Computed values

* 3C-SiC (space group F-43m) doped with 1.5×10²¹ cm⁻³ Pb occupying 3.12% of the Si sites, periodic array of neutral dopants, at the undoped r2SCAN lattice, site symmetry -43m: r²SCAN (remark: not checked against measurements) average first-shell distance around lead 2.144 Å, Pb off-center displacement 0.00 Å, mean nearest-neighbour distance at the substitution site in the pristine host 1.887 Å
* Al(dmap)(CH3)2 adsorbed on Al/Cu-terminated θ-CuAl2(101), dmap: 1-dimethylamino-2-propoxide: RPBE//rev-vdW-DF2 (remark: the same calculation in rev-vdW-DF2 missed its lab check) ΔE_ads (negative for stable adsorption) -0.19 eV, formation energy relative to Al(s), CH₄(g), H₂O(g), NH₃(g) and H₂(g) 5.62 eV